Calculated properties

| compound | space group | functional | ΔHf [eV per atom] |
|---|---|---|---|
| calcium nitride hydride | P-3m1, No. 164 | PBE+D3(BJ) | -0.8 |